{"compound": "amorphous SiBKOx (Si:B:K = 70:18:12)", "method": "r²SCAN+rVV10", "remark": "a learned potential made the glass", "ρ [g/cm³]": 2.179, "Young's modulus (Y) [GPa]": 46.855, "average number of nearest neighbors per cation": 4.136, "mean nearest-neighbour bond distance [Å]": 1.823, "formation energy per atom [eV/atom]": -2.854}
{"compound": "amorphous Si–Te (44 at.% Si and 56 at.% Te)", "method": "r²SCAN+rVV10", "remark": "a learned potential made the glass", "ρ [g/cm³]": 4.15}
{"compound": "amorphous Al44Y23Hf19Ti14 oxide", "method": "r²SCAN+rVV10", "remark": "a learned potential made the glass", "ρ [g/cm³]": 5.15}
{"compound": "amorphous In-Zn-Sn-O (cation ratio In:Zn:Sn = 46:37:17)", "method": "r²SCAN+rVV10", "remark": "a learned potential made the glass", "ρ [g/cm³]": 6.448, "Young's modulus (Y) [GPa]": 108.236, "average number of nearest neighbors per cation": 5.157, "mean nearest-neighbour bond distance [Å]": 2.090, "formation energy per atom [eV/atom]": -1.709}
{"compound": "amorphous Ge–Sb–Se (25 at.% Ge, 20 at.% Sb and 55 at.% Se)", "method": "r²SCAN+rVV10", "remark": "a learned potential made the glass", "ρ [g/cm³]": 4.86}
{"compound": "amorphous Al2O3-P2O5 (37.5 mol% P2O5, balance Al2O3)", "method": "r²SCAN+rVV10", "remark": "a learned potential made the glass", "ρ [g/cm³]": 2.69}
{"compound": "amorphous Ge–As–Se (36 at.% Ge, 14 at.% As and 50 at.% Se)", "method": "a learned potential", "ρ [g/cm³]": 4.476, "atomic number density ρ0 [atoms/nm³]": 35.409, "mean coordination number ⟨r⟩": 2.880}
{"compound": "amorphous HfWLaOx (Hf:W:La = 57:38:5)", "method": "r²SCAN+rVV10", "remark": "a learned potential made the glass", "ρ [g/cm³]": 7.52}
{"compound": "amorphous As–Te–Se (27 at.% As, 64.2 at.% Te and 8.8 at.% Se)", "method": "a learned potential", "ρ [g/cm³]": 5.428, "atomic number density ρ0 [atoms/nm³]": 29.956, "mean coordination number ⟨r⟩": 2.487}
{"compound": "amorphous Ge49In20Se31", "method": "r²SCAN+rVV10", "remark": "a learned potential made the glass", "ρ [g/cm³]": 5.40}
{"compound": "Fe–Zr–Co–Si glass (65 at.% Fe, 20 at.% Zr, 9 at.% Co and 6 at.% Si)", "method": "DFT (r2SCAN)", "remark": "a learned potential made the glass", "ρ [g/cm³]": 7.33}
{"compound": "Zr–P glass (77 at.% Zr and 23 at.% P)", "method": "DFT (r2SCAN)", "remark": "a learned potential made the glass", "ρ [g/cm³]": 6.24}